First-principles data

crystal  space group  method  lowest q = 0 optical phonon frequency ν_opt (minus sign if imaginary) [cm-1]  one-third of the trace of the high-frequency dielectric tensor  orientationally averaged refractive index in the long-wavelength limit  n_e − n_o
Ba3Sc4O9  R-3m  r2SCAN  -58.81  4.330  2.081  0.060